formula, symmetry, functional, K_0 [GPa]
monoclinic Ca2Pt2Ga3Ge, Cm, r2SCAN, 77
ZnSc2VO6, P1, r²SCAN+U, 153